crystal, symmetry, system, method, remark, result, experiment
ordered In0.5Ga0.5Bi, -, "(001)-oriented slab, thickness ~15 Å, P replacing the outermost Bi atoms", DFT (PBE), -, work function 5.23 eV, -
monoclinic ordered Sn0.5Ge0.5O2, P21/c, -, DFT (PBE), -, lattice constant a 4.961 Å; lattice constant b 4.957 Å; lattice constant c 4.980 Å, -
spinel CdIn2O4, Fd-3m, -, MACE-MPA-0 (machine-learned potential), -, longitudinal speed of sound in a polycrystal 5.248 km/s; transverse speed of sound in a polycrystal 2.559 km/s; elastic Debye temperature 351.3 K, -
Sn3S2Se4, C2/m, -, PET-OMat-S+D3(BJ) (machine-learned potential), without LO-TO splitting, highest zone-center phonon frequency 294 cm-1, -
monoclinic PdNiSi2 (001), P21/m, 11.7-Å-thick slab, DFT (PBEsol), -, mean distance to the nearest neighbour 2.307 Å; distance between the film's outermost nuclei 10.45 Å; shortest distance between two atoms 2.262 Å, -
antiperovskite Ca3PbO, Pm-3m, -, MACE-MPA-0 (machine-learned potential), -, bulk modulus 53 GPa, -
monoclinic AgP2SbSe6, C2, "free-standing 2D crystal, 2 layers thick", r²SCAN+rVV10, -, electron affinity 4.12 eV, -
cubic Cd4SO3, P-43m, -, PBE+D3(BJ), -, formation energy -0.93 eV/atom, -
face-centered cubic Cu (111), -, 4.2-Å-thick slab, DFT-LDA, doubtful: it includes the strain energy of another functional's geometry, surface energy 1.79 J/m2, "Cu (Fm-3m): mean surface energy 1.67 J/m² (solid-vapour, used for boundary data at 1065 C)"
trigonal Li3LaCSe (11-20), P3m1, 4.0-Å-thick slab, DFT (PBE), -, mean distance to the nearest neighbour 2.270 Å; distance between the film's outermost nuclei 2.241 Å; shortest distance between two atoms 2.150 Å, -
AgO4I, I-42m, "(100) surface, 7.8 Å film", hybrid DFT (HSE06), -, ionization energy 7.43 eV, -
Zn2PBr, -, "Se dopant on a P site (Se(P)) in a sheet, x_Se = 11.1%", DFT (PBEsol), -, height between the outermost atoms 3.638 Å; mean distance from the doped site to its 4 nearest neighbours 2.449 Å; change in area per atom 1.327 %, -
sinoite (Si2N2O), -, "(010) facet, 5.5-Å-thick slab", vdW-DF-cx, -, calculated smallest direct gap 2.650 eV, -
CdO, P42/mnm, "(001) surface, 5.4 Å film", DFT (PBEsol), -, electron affinity 5.08 eV, -
monoclinic Ga3Al2AsSb4 (010), Cm, 4.3-Å-thick slab, DFT (PBEsol), -, electron affinity 3.80 eV, -
Ga2NAs, -, "(11-20)-oriented slab, thickness t ≈ 7 Å (ordered-cell indices), P substitution at the outermost As sites", hybrid DFT (HSE06), -, electron affinity 4.13 eV, -
monoclinic ZnSiO3 (001), C2/m, 11.0-Å-thick slab, DFT-LDA, -, calculated band gap 2.85 eV, -
monoclinic ordered Mg0.4Zn0.6O, Cm, "Al dopant on a Zn site (Al(Zn)) (site 3 of 3), 1 out of 9", DFT (PBEsol), -, substitution energy -2.68 eV, -
Na2HfWO6, R-3, -, PET-OMat-S (machine-learned potential), -, highest zone-centre vibration of the computed cell 900.5 cm⁻¹, -
anatase-type SnO2 (100), -, 4.0-Å-thick slab, DFT-LDA, -, ionization energy 7.64 eV, SnO2 (P42/mnm): ionisation energy 8.6 eV
tetragonal ordered Sc0.75Al0.25N, P4/mmm, "neutral O at an interstitial site (O(i)), 32-atom simulation cell", HSEsol, -, calculated widest gap near the Fermi level 1.124 eV; calculated gap between filled and empty levels 1.124 eV, -
monoclinic PdNi4 (100), C2/m, 10.8-Å-thick slab, EAM (force field), -, surface energy 1.81 J/m2, -
tetragonal ScZn2 (001), I41/amd, 17.7-Å-thick slab, DFT (PBE), -, mean distance to the nearest neighbour 2.747 Å; distance between the film's outermost nuclei 15.47 Å; shortest distance between two atoms 2.652 Å, -
ZrN, I4/mmm, "neutral H interstitial, under +3% of biaxial strain in the (001) plane, 32-atom cell, Zr-rich", PET-OMAD-S (machine-learned potential), -, formation energy 0.99 eV, -
bcc Cr, -, "neutral H at an interstitial site (H(i)), supercell size: 32 atoms, reference: pure elements", PET-OMat-S (machine-learned potential), -, formation energy 0.55 eV, -
trigonal LiAlS2, P3m1, "neutral Al vacancy defect (Vac(Al)), 36-atom simulation cell", WC, -, net spin moment of the cell 1 μB; largest spin moment on one atom 0.451 μB, -
W2MoN3, P-62m, "(10-10) surface, 4.3 Å film", DFT (PBE), -, mean distance to the nearest neighbour 2.098 Å; distance between the film's outermost nuclei 2.728 Å; shortest distance between two atoms 2.063 Å, -
monoclinic Cu3Se2, Cm, "Li dopant on a Cu site (Li(Cu)) (7-fold site), 1 out of 18", DFT (PBEsol), -, substitution energy -1.35 eV, -
tetragonal TiNiSi4, P4/mmm, "Cu dopant on a Ni site (Cu(Ni)), 1 out of 4", DFT (r2SCAN), -, density of states within about 0.4 eV of the Fermi level 0.286 states/eV per atom, -
ScInN2, P-1, -, hybrid DFT (HSE06), -, calculated widest gap near the Fermi level 2.338 eV; calculated gap between filled and empty levels 2.338 eV, -
rammelsbergite (NiAs2), -, "(001) facet, 7.1-Å-thick slab", DFT (PBEsol), -, density of states within about 0.2 eV of the Fermi level 0.551 states/eV per atom, -
trigonal Nb2WCN2, P3m1, "neutral Nb vacancy defect (Vac(Nb)) (next to 3 C and 3 N), supercell size: 24 atoms, reference: pure elements", r²SCAN+D3(BJ), -, formation energy 4.61 eV, -